DFT results

According to VASP (PBEsol with hybrid band edges), GaAs (dopant: Be, doping density: 10^17/cm³, growth: 1000 °C at anion share 0.3) has a log10 of the holes per cm³ of 17.01, an acceptor level of 0.0202 eV and a supersaturation of -1.44 eV. According to our DFT code (r2SCAN), niobium-doped WS2 with a dopant concentration of 10^20.6 cm⁻³, annealed at 425 °C after growth at 1100 °C, an anion share of 0.75 and a hydrogen partial pressure of 10^−3.5 bar (remark: hydrogen from H2 or its compound with the anion, whichever gives it the lower chemical potential) has a log10 of the holes per cm³ of 20.60 and a supersaturation of -0.184 eV. At the DFT code (r2SCAN) level, SnSe, doped with 10^20.15 cm⁻³ Na, grown at 490 °C with anion share 1 shows a log10 of the holes per cm³ of 20.20, an acceptor level of 0.00104 eV, a log10 of the solubility per cm³ of 20.36 and a supersaturation of -0.0793 eV. According to our DFT code (r2SCAN), InP (dopant: Mg, doping density: 10^18.4/cm³, growth: 735 °C at anion share 1) has a log10 of the holes per cm³ of 18.31, a log10 of the compensating charge per cm³ of 14.75 and a supersaturation of 0.353 eV. According to our DFT code (r2SCAN), arsenic-doped CdTe with a dopant concentration of 10^18.5 cm⁻³, annealed at 375 °C after growth at 900 °C, an anion share of 0.1 and a hydrogen partial pressure of 10^0 bar has a log10 of the holes per cm³ of 18.30, a log10 of the compensating charge per cm³ of 15.99 and a supersaturation of -0.656 eV. According to VASP (PBEsol), ZnTe, doped with 10^20 cm⁻³ As, grown at 1000 °C with anion share 0.2 has a log10 of the holes per cm³ of 20.00, an acceptor level of 0.0447 eV, a log10 of the compensating charge per cm³ of 15.76 and a supersaturation of -0.298 eV. According to our DFT code (r2SCAN), the 4H polytype of SiC containing 10^17.8 Al dopant atoms/cm³ after growth at 1200 °C with anion share 1 has a log10 of the holes per cm³ of 17.31 and a supersaturation of -0.874 eV. At the HSE (25% exact exchange, 33% in cubic BN) defect energies in mass action level, BP, doped with 10^19 cm⁻³ Be, grown at 1100 °C with anion share 0.5 and 10^−1 bar of hydrogen, annealed at 600 °C shows a log10 of the holes per cm³ of 18.73 and a supersaturation of 0.123 eV. According to our DFT code (r2SCAN), WSe2, doped with 10^19.9 cm⁻³ Ta, grown at 1000 °C with anion share 0.6 has a log10 of the holes per cm³ of 19.90, an acceptor level of 0.0911 eV and a supersaturation of -0.602 eV. According to HSE (33% exact exchange) defect energies in mass action, beryllium-doped GaP containing 25 mol% GaAs, with a dopant concentration of 10^17.25 cm⁻³, after growth in 10^−1 bar of hydrogen at 600 °C and anion share 0.4 followed by annealing at 475 °C has a log10 of the holes per cm³ of 17.22 and a supersaturation of -0.420 eV. According to our DFT code (r2SCAN), Be-doped (10^18.95 cm⁻³) GaAs alloyed with 50% GaP and grown at 1000 °C with an anion share of 0.45 has a log10 of the holes per cm³ of 18.95, an acceptor level of 0.0297 eV, a log10 of the compensating charge per cm³ of 12.75 and a supersaturation of -0.841 eV. At the HSE (25% exact exchange in Si, 33% in Ge) defect energies in mass action level, 780 °C-grown Ge with 10^20.15/cm³ Ga doping shows a log10 of the holes per cm³ of 20.15, a log10 of the solubility per cm³ of 20.63 and a supersaturation of -0.328 eV. At the VASP (PBEsol with hybrid band edges) level, (Li, Cd)-codoped CuI (10^15.1 and 10^15 cm⁻³, respectively) grown at 200 °C and an anion share of 0.85 shows a log10 of the holes per cm³ of 18.79, an acceptor level of 0.150 eV, a log10 of the solubility per cm³ of 21.17 and a supersaturation of -0.396 eV. According to VASP (PBEsol with hybrid band edges), 1100 °C-grown Si with 10^18/cm³ B doping has a log10 of the holes per cm³ of 17.95, a log10 of the compensating charge per cm³ of 12.23, a log10 of the solubility per cm³ of 19.78 and a supersaturation of -0.666 eV. At the HSE (25% exact exchange, 33% in cubic BN) defect energies in mass action level, beryllium-doped BAs with a dopant concentration of 10^19.3 cm⁻³, annealed at 750 °C after growth at 750 °C, an anion share of 1 and a hydrogen partial pressure of 10^−2 bar shows a log10 of the holes per cm³ of 19.30 and a supersaturation of 0.326 eV. At the DFT code (r2SCAN) level, CdTe, doped with 10^16.5 cm⁻³ P, grown at 1000 °C with anion share 0.6 shows a log10 of the holes per cm³ of 18.45, a log10 of the compensating charge per cm³ of 14.19, a log10 of the solubility per cm³ of 19.38 and a supersaturation of -0.913 eV. According to VASP (PBEsol with hybrid band edges), beryllium-doped GaP with a dopant concentration of 10^17.85 cm⁻³, annealed at 550 °C after growth at 650 °C, an anion share of 0.57 and a hydrogen partial pressure of 10^−1 bar has a log10 of the holes per cm³ of 17.77, a log10 of the compensating charge per cm³ of 15.32 and a supersaturation of -0.208 eV. At the VASP (PBEsol) level, Li-doped (10^20.6 cm⁻³) MgTe alloyed with 40% ZnTe and grown at 1000 °C with an anion share of 1 shows a log10 of the holes per cm³ of 19.95, a log10 of the solubility per cm³ of 21.32 and a supersaturation of -0.110 eV. According to VASP (PBEsol), Be-doped (10^18.25 cm⁻³) GaP alloyed with 8% AlP and grown at 850 °C with an anion share of 0.5 has a log10 of the holes per cm³ of 18.14, an acceptor level of 0.0426 eV, a log10 of the compensating charge per cm³ of 12.36 and a supersaturation of -0.845 eV. At the VASP (PBEsol with hybrid band edges) level, the 4H polytype of SiC containing 10^20.6 Ga dopant atoms/cm³ after growth at 1525 °C with anion share 0.8 shows a log10 of the holes per cm³ of 15.52 and a supersaturation of 1.47 eV. At the HSE (33% exact exchange) defect energies in mass action level, beryllium-doped GaAs containing 25 mol% AlAs, with a dopant concentration of 10^18.35 cm⁻³, after growth in 10^−1 bar of hydrogen at 400 °C and anion share 1 followed by annealing at 400 °C shows a log10 of the holes per cm³ of 18.11 and a supersaturation of 0.379 eV. At the VASP (PBEsol with hybrid band edges) level, aluminum-doped 4H-SiC with a doping concentration of 10^17.8 cm⁻³, annealed at 1200 °C after growth at 1450 °C, an anion share of 1 and a hydrogen pressure of 10^−1 bar (remark: hydrogen from H2 or its compound with the anion, whichever gives it the lower chemical potential) shows a log10 of the holes per cm³ of 15.75, a log10 of the compensating charge per cm³ of 12.65 and a supersaturation of -0.851 eV. At the HSE (33% exchange) defect energies with mass action level, phosphorus-doped ZnTe containing 10 mol% CdTe, with a dopant concentration of 10^18.13 cm⁻³, after growth in 10^0 bar of hydrogen at 750 °C and anion share 0.6 followed by annealing at 400 °C shows a log10 of the holes per cm³ of 17.99, a log10 of the compensating charge per cm³ of 12.43 and a supersaturation of -0.114 eV. According to VASP (PBEsol with hybrid band edges), ZnTe with 10% CdTe, doped with 10^17.3 cm⁻³ As, grown at 600 °C with anion share 0.1 has a log10 of the holes per cm³ of 17.22, an acceptor level of 0.0519 eV, a log10 of the compensating charge per cm³ of 14.76 and a supersaturation of -0.454 eV.